optB88-vdW predicts that arsenic on the sulfur site (next to 3 Zr) in ordered Hf$_{0.5}$Zr$_{0.5}$S$_{2}$ in P$\bar{3}$m1, trigonal (substitution level 1/16) (remark: doubtful) has a cell spin magnetic moment of 0.310 Bohr magnetons and a largest single-site spin moment (m$_{max}$) of 0.130 Bohr magnetons.